DFT results

- hexagonal Y3RuGa3Ge2 in P-62m: optB88-vdW density of states within about 0.2 eV of the Fermi level 0.367 states/eV per atom
- rhombohedral Ca2Rh3Zn in R-3m: MS0 density of states within about 0.2 eV of the Fermi level 0.772 states/eV per atom
- hexagonal TaCrGe in P-62m: r²SCAN density of states within about 0.2 eV of the Fermi level 0.564 states/eV per atom
- Si7C in Pm, +1% biaxial strain in the (100) plane: r²SCAN density of states within about 0.2 eV of the Fermi level 0.050 states/eV per atom, energy relative to the unstrained cell 2.793 meV/atom, mean in-plane stress, positive in tension 2.558 GPa
- RuPtP in F-43m: r²SCAN density of states within about 0.2 eV of the Fermi level 0.329 states/eV per atom, mean Fermi velocity 8.824 10⁵ m/s
- hcp ruthenium, -1.5% uniaxial strain parallel to [11-20]: WC density of states within about 0.2 eV of the Fermi level 0.807 states/eV per atom, mean Fermi velocity 6.525 10⁵ m/s, energy relative to the unstrained cell 5.360 meV/atom, uniaxial stress, positive in tension -8.559 GPa
- orthorhombic Bi5As4Te in Immm: r²SCAN density of states within about 0.2 eV of the Fermi level 0.365 states/eV per atom
- rhombohedral Ga4AlN2As3 in R3m, +1% uniaxial strain parallel to [1-100]: r²SCAN density of states within about 0.2 eV of the Fermi level 0.060 states/eV per atom, energy relative to the unstrained cell 0.527 meV/atom, uniaxial stress, positive in tension 0.911 GPa
- hcp manganese in P6_3/mmc, HCP input structure, pressure 10 GPa: MS1 density of states within about 0.2 eV of the Fermi level 1.198 states/eV per atom, enthalpy relative to the P63/mmc structure 25.32 meV/atom
- tetragonal ScRhPtSn in I-4m2, (110) plane strained biaxially by +4.5%, remaining dimensions unchanged: DFT-LDA density of states within about 0.2 eV of the Fermi level 0.598 states/eV per atom, mean Fermi velocity 2.506 10⁵ m/s
- trigonal Fe3Co3Pd4 in P3m1: r²SCAN density of states within about 0.2 eV of the Fermi level 0.826 states/eV per atom, spin polarisation near the Fermi level -59.44 %, largest spin moment on one atom 3.131 μB
- orthorhombic TiCo2PtAl2 in Amm2: GGA-PBEsol density of states within about 0.2 eV of the Fermi level 0.599 states/eV per atom, spin polarisation near the Fermi level 11.50 %, largest spin moment on one atom 0.436 μB
- orthorhombic ScHf2As in Cmcm: GGA-PBEsol density of states within about 0.2 eV of the Fermi level 0.892 states/eV per atom, shear modulus (Hill average) 57.11 GPa, Young's modulus (Hill average) 146.5 GPa, Poisson's ratio (Hill average) 0.283, longitudinal speed of sound in a polycrystal 4.353 km/s, transverse speed of sound in a polycrystal 2.395 km/s
- BaSrAu3Pb4As in Pmm2: GGA-PBEsol density of states within about 0.2 eV of the Fermi level 0.472 states/eV per atom
- Hf2Pt2Co2ZnGa in P-4m2: GGA-PBEsol density of states within about 0.2 eV of the Fermi level 0.648 states/eV per atom, spin polarisation near the Fermi level -20.42 %, largest spin moment on one atom 0.974 μB
- trigonal Au4Ga3Bi3 in P3m1, -1% equibiaxial strain in (0001): GGA-PBEsol density of states within about 0.2 eV of the Fermi level 0.404 states/eV per atom, energy relative to the unstrained cell 1.371 meV/atom, mean in-plane stress, positive in tension -0.974 GPa
- trigonal ZrTaNb in P3m1: TM density of states within about 0.2 eV of the Fermi level 1.433 states/eV per atom, mean Fermi velocity 2.902 10⁵ m/s
- tetragonal YbGa2Al2 in I4/mmm: HSE density of states within about 0.2 eV of the Fermi level 0.193 states/eV per atom
- cubic Lu6In2N in Fm-3m: HSE density of states within about 0.2 eV of the Fermi level 0.695 states/eV per atom
- tetragonal Sc3TaCo4 in P4/mmm, -2% equibiaxial strain in (001): OFR2 density of states within about 0.2 eV of the Fermi level 0.734 states/eV per atom
- tetragonal Pb2Ti2O5 in P4/mmm: PBEsol+U density of states within about 0.2 eV of the Fermi level 0.157 states/eV per atom
- rhombohedral BaMoH6 in R-3m: EV93 density of states within about 0.2 eV of the Fermi level 0.158 states/eV per atom, spin polarisation near the Fermi level 12.98 %, largest spin moment on one atom 2.245 μB
- C15 ScIr2 in Fd-3m, cell parameters taken from UIr2: mBEEF density of states within about 0.2 eV of the Fermi level 0.701 states/eV per atom
- Zr3Co2Cu in P4/mmm: optB88-vdW density of states within about 0.2 eV of the Fermi level 1.019 states/eV per atom
- monoclinic Fe2Au6Ag in C2/m: GGA-PBEsol density of states within about 0.2 eV of the Fermi level 0.918 states/eV per atom, spin polarisation near the Fermi level -68.74 %, largest spin moment on one atom 3.080 μB
- tetragonal V2Sn in I4/mmm, (001) plane strained biaxially by +4.5%, remaining dimensions unchanged: BLYP density of states within about 0.2 eV of the Fermi level 0.713 states/eV per atom, mean Fermi velocity 2.909 10⁵ m/s
- Pd4MnNi4 in I4/mmm: r²SCAN density of states within about 0.2 eV of the Fermi level 0.717 states/eV per atom, spin polarisation near the Fermi level -63.64 %, largest spin moment on one atom 3.881 μB
- tetragonal Ag2CuNTe4 in I-4: EV93 density of states within about 0.2 eV of the Fermi level 0.341 states/eV per atom
- Cr4BC in I422, +0.8% biaxial strain in the (001) plane: M11-L density of states within about 0.2 eV of the Fermi level 0.743 states/eV per atom
- orthorhombic SrCu2O3 in Cmmm, [001], [010] shear strain component = +1.2%: MVS density of states within about 0.2 eV of the Fermi level 0.301 states/eV per atom
- tetragonal Ti4O5 in I4/m, +2% equibiaxial strain in (100): r²SCAN density of states within about 0.2 eV of the Fermi level 0.469 states/eV per atom, energy relative to the unstrained cell 10.55 meV/atom, mean in-plane stress, positive in tension 8.094 GPa
- Sc2TeS in R3m, -1% biaxial strain in the (10-10) plane: r²SCAN (remark: doubtful: the k-mesh, or the interpolation on it, may be too coarse) density of states within about 0.2 eV of the Fermi level 0.208 states/eV per atom, mean Fermi velocity 2.738 10⁵ m/s